DFT results

formula; symmetry; case; theory; remark; result
C12H16CdN2Te8; C2/m; -; rVV10; without LO-TO splitting; maximum zone-center phonon frequency (no LO-TO splitting) 3115 1/cm
wurtzite indium monoarsenide; -; uniaxial [0001] strain of +3%; r2SCAN+D4; -; "E_strained − E_unstrained 7.927 meV atom⁻¹; uniaxial stress σ (positive in tension) 2.991 GPa"
V2MoSe4Te2; P-6m2; -; rev-vdW-DF2; -; magnetic moment 0.19 Bohr magnetons per atom
orthorhombic SbGaS2Se; Cmc2_1; -; HSE06+D3(BJ); -; "lowest photon energy hν with α ≥ 10 μm⁻¹ 2.787 eV; reflectance R at λ = 589 nm 27.25 %; optical constant n at 589 nm 3.184; extinction coefficient at 589 nm 0.000; optical constant n at 193 nm 1.763; extinction coefficient at 193 nm 2.080"